Calculated properties

monoclinic Ge3P7Se3 (P21), (001) surface plane | r2SCAN+rVV10 | surface energy: 0.21 J/m^2
tetragonal AuBr (P4/nmm) | r2SCAN meta-GGA | calculated density: 8.58 g/cm^3 | signed distance to the hull of all other phases (positive above): 258 meV atom⁻¹ | energy of cohesion: 2.29 eV per atom [measured: AuBr (phase not stated): density 7.9 g/cm³, cohesive energy 494 kJ/mol (heats of formation)]
triclinic AuCuAsP3 (P-1) | HSE06 hybrid DFT | theoretical min. direct gap: 0.91 eV
orthorhombic Cu5Rb3Se5 (C2221), (100) surface plane | r2SCAN+rVV10 | work function: 3.71 eV
Au6Ge5S9 (P2221), wavelength: 555, thickness: 200 | r2SCAN+rVV10, for the best-conducting or the mean polarisation (remark: above a zero of ε1 at 1.36 eV that is too damped to count) | lowest plasmon excitation energy (polarization-averaged or polarized along the best-conducting direction): 16.59 eV
orthorhombic IrW2B2 (Immm) | r2SCAN meta-GGA | calculated density: 17.09 g/cm^3 | signed distance to the hull of all other phases (positive above): 56 meV atom⁻¹ | energy of cohesion: 7.41 eV per atom | DOS at EF: 0.36 per eV per atom
Cu3Mg2SbO6 (R-3c) | r2SCAN meta-GGA | shear modulus G: 55 GPa | tensile modulus: 144 GPa
Ca2PdV2O8 (P21/c) | the Bethe-Salpeter equation (on r2SCAN's bands) | S1 exciton binding energy (BSE): 1.764 eV | exciton singlet–triplet splitting: 458.0 meV | splitting between the lowest singlet and the first non-dark singlet: 1037 meV | energy of the first bright exciton relative to the lowest singlet exciton: 1038 meV
trigonal In8Au5Cs2 (P-3m1) | r2SCAN meta-GGA | volume: 29.3 Å³ per atom
orthorhombic In2GeTe3 (Imm2), (010) surface plane | r2SCAN meta-GGA | surface energy: 0.19 J/m^2
orthorhombic AlSi4C4N (Pmc21) | r2SCAN meta-GGA | heat of formation: -0.55 eV per atom
PbPTe3 (R-3) | HSE06+D3 | heat of formation: -0.08 eV per atom
hexagonal Be5Si3 (P63/mmc) | GGA-PBEsol | volume: 12.4 Å³ per atom
monoclinic HfThO4 (P21/c), start: r²SCAN, carriers: holes | G0W0 from r2SCAN | G₀W₀ quasiparticle hole mass in the direction of smallest mass: 3.30 m0 | G₀W₀ quasiparticle hole mass in the direction of largest mass: 10.54 m0 | assured m*_DOS,h (G₀W₀): 5.02 m0 | G0W0 Fermi surface complexity factor for holes: 1.5 | assured p-type complexity factor calculated with G0W0: 1.5
hexagonal Rb2Te2 (P-62m) | an independent-particle absorption spectrum (r2SCAN+rVV10, shifted to HSE06's gap) | theoretical absorption onset relative to the band gap: 1.96 eV | Δn at 589 nm: 0.912 | index of refraction at 589 nm: 2.26
rhombohedral Tl3TeO6 (R3) | r2SCAN meta-GGA | magnetic moment per atom: 0.00 Bohr magnetons per atom